## dissociation of adsorbed C₂H₂ into 2 adsorbed CH on Rh(111) at a N precoverage of 4.0 nm⁻², 1.01 nm² cell
rev-vdW-DF2 results
remark: the saddle has no imaginary mode on a rigid slab; DFT didn't follow the whole path
C–C distance at the transition state (breaking bond): 1.93 Å
transition-state net Bader charge of the adsorbate: -0.41 e
ΔZPE‡ (forward): -0.07 eV

## dissociation of adsorbed CHCCHC into 2 adsorbed CHC on Ru(0001) at an O precoverage of 3.9 nm⁻², 1.02 nm² cell
rev-vdW-DF2 results
remark: the layer rearranges into a higher form than its reference, and a lower one may exist
C–C distance at the transition state (breaking bond): 1.98 Å
magnitude of the imaginary frequency at the transition state in the rigid-slab approximation: 365 cm⁻¹
transition-state net Bader charge of the adsorbate: -1.18 e
ΔZPE‡ (forward): -0.12 eV

## CCC(ads) → C2(ads) + C(ads) on Mo(110)
rev-vdW-DF2 results
C–C distance at the transition state (breaking bond): 1.87 Å
magnitude of the imaginary frequency at the transition state in the rigid-slab approximation: 446 cm⁻¹
transition-state net Bader charge of the adsorbate: -2.20 e
ΔZPE‡ (forward): -0.06 eV